DFT results

[r2SCAN+U+rVV10] PbMnInBr5 (space group C2/c, no. 15): Bader partial charge averaged over Pb sites = 1.22 e, Bader partial charge averaged over Mn sites = 1.32 e, Bader partial charge averaged over In sites = 0.77 e, Bader partial charge averaged over Br sites = -0.66 e
[r²SCAN] YBiCu2O2S2 (space group P4mm, no. 99): Bader partial charge averaged over Y sites = 2.17 e, Bader partial charge averaged over Bi sites = 1.85 e, Bader partial charge averaged over Cu sites = 0.44 e, Bader partial charge averaged over O sites = -1.33 e, Bader partial charge averaged over S sites = -1.12 e